Formula  Space group  Case  Method  Result  observed
AlRe3Th2  P6_3/mmc, #194  -  isotropic Eliashberg theory in r2SCAN  superconducting critical temperature T_c from the isotropic Eliashberg equations 2.7 K  -
WKCs2O3F3  R3m, #160  -  HSE06  computed energy gap 6.14 eV  -
Ru2Ho3Ge3  Cmcm, #63  -  r2SCAN+rVV10  atomic volume 19.4 A^3/atom  -
NiLi2H4  I4/mmm, #139  -  PBEsol  electrical resistivity of a square nanowire 8 nm wide at 300 K 10.6 micro-ohm cm  -
ThCuLiI6  R3, #146  -  r2SCAN+rVV10  magnetic moment per atom 0.00 μB per atom  -
W2BaTl2O8  R-3m, #166  -  r²SCAN  DOS effective mass of electrons m_de 7.46 mₑ; electron effective mass in the lightest direction 1.68 mₑ; m*_e along the heaviest axis 3.63 mₑ; energy separation to the next conduction band at the CBM 0.51 eV; density of states effective mass of holes m_dh 2.92 mₑ; lowest hole effective mass in any crystal direction 1.19 mₑ  -
Be4ZnSe5  R3m, #160  temperature: 300, bands: hse06, carriers: holes, doping: 19  strained cells' levels (r2SCAN, without spin-orbit coupling)  hole deformation potential Ξ_h 3.9 eV  -
Ru2Se3S  R-3  -  HSE06  computed E_g^dir 1.39 eV  -
AsPTe2I2  P3m1, #156  -  optB86b-vdW  computed energy gap 0.83 eV  -
Rb2Te2  P-62m, #189  -  r2SCAN+rVV10  magnetic moment per atom 0.00 μB per atom  -
ScYO3  R3c, #161  -  HSE06  computed energy gap 6.27 eV  ScYO3 (amorphous): band gap 6.0 eV (film)
rock-salt LaAs  Fm-3m, #225  -  PBEsol  average linear CTE at 300 K from full quasi-harmonic PBEsol calculations 10.0 ppm/°C; proportion of the expansion from γ > 0 modes offset by γ < 0 modes at 300 K in PBEsol 1 %  -
CdAu2LiCs  I-4m2, #119  -  r²SCAN  magnetic moment per atom 0.00 μB per atom  -
InVHfC  P-6m2, #187  -  r²SCAN  magnetic moment per atom 0.00 μB per atom  -
AsSeI  P2_1/c, #14  -  r2SCAN+rVV10 with independent particles and r2SCAN+rVV10's gap, at long wavelengths  independent-particle birefringence Δn in the long-wavelength limit 0.629; n(0) (IPA) 3.22  -
Ta2NaRbO6  Amm2, #38  -  DD-r2SCANH with spin-orbit coupling  minimum direct energy gap less the fundamental gap with the dielectric-dependent hybrid DD-r²SCANH 0.33 eV  -
AlMg2LiS4  I-4, #82  -  time-dependent LDA  main peak position of the TDDFT energy-loss function 16.9 eV  -
Ca4Rh6TlP6  Im-3m  -  a learned potential, quasi-harmonic to first order, on a structure that the potential relaxed and DFT didn't  average linear thermal expansion coefficient at 300 K (machine-learning potential) 12.7 ppm/°C; mean linear thermal expansion coefficient from 300 to 1000 K predicted by a machine-learning potential 13.4 ppm/°C; MLIP-predicted mode-averaged Gruneisen parameter at T = 300 K 1.58; thermal pressure coefficient at 300 K from a machine-learning potential 3.47 MPa/K; axial thermal expansivity along a at T = 300 K using a machine-learned force field 12.7 ppm/°C; b-axis CTE at 300 K (ML potential) 12.7 ppm/°C  -
Ti2Rh  I4/mmm  -  PBEsol  logarithmic average phonon frequency ω_log 24.1 meV; λ⟨ω²⟩ 120 meV²  -
Tl3Sr5  I4/mcm, #140  -  r²SCAN  atomic volume 39.4 A^3/atom  -
CuSi2BP4  I-4  temperature: 300  Boltzmann equation in PET-MAD, on a structure that the potential relaxed and DFT didn't  direction-averaged lattice thermal conductivity at 300 K from the phonon BTE with a machine-learning interatomic potential 24.79 W/(m·K); phonon thermal conductivity in the direction of highest conductivity at 300 K from Boltzmann transport calculations with an ML potential 26.39 W/(m·K); κ_L along the lowest-κ direction at 300 K (MLIP, BTE) 21.59 W/(m·K); lattice thermal conductivity anisotropy ratio κ_max/κ_min at 300 K (BTE, machine-learned potential) 1.22; mean phonon thermal conductivity κ_ph at 300 K for isotopically pure material (Boltzmann transport, machine-learned force field) 25.22 W/(m·K); average phonon broadening relative to mode frequency at 300 K from the BTE with a machine-learning force field 0.6 %  -
Zn2CN2Cl2  C2/m, #12  -  r2SCAN+D4  magnetic moment per atom 0.00 μB per atom  -
Ti2Sc2O7  C2/m, #12  -  HSE06  computed E_g^dir 3.81 eV  -
Sb2SeI  P-3m1, #164  -  r2SCAN with spin-orbit coupling  E_inv (r2SCAN, negative for inverted bands) -0.28 eV  -